Computed values

| crystal | space group | method | 11 component of the elastic stiffness tensor in Voigt notation [GPa] | 12 component of the elastic stiffness tensor in Voigt notation [GPa] | 13 component of the elastic stiffness tensor in Voigt notation [GPa] | 33 component of the elastic stiffness tensor in Voigt notation [GPa] | 44 component of the elastic stiffness tensor in Voigt notation [GPa] | 66 component of the elastic stiffness tensor in Voigt notation [GPa] |
|---|---|---|---|---|---|---|---|---|
| MgTiNi2Bi2 | I-42d, No. 122 | r2SCAN | 177 | 62.3 | 59.6 | 180 | 55.5 | 52.5 |